RPA@r²SCAN gives ordered Si0.5Ge0.5N2 (space group P21/c, monoclinic) a ΔH_mix relative to SiN2 (Pa-3) and GeN2 (Pa-3) of 14.63 meV atom⁻¹.

DFT-PBEsol gives ordered Si0.125Ge0.875N2 (space group R-3, rhombohedral) a ΔH_mix relative to SiN2 (Pa-3) and GeN2 (Pa-3) of 6.695 meV atom⁻¹.

DFT-PBEsol gives Si5Ge3N16 (space group P-1) a ΔH_mix relative to SiN2 (Pa-3) and GeN2 (Pa-3) of 13.73 meV atom⁻¹.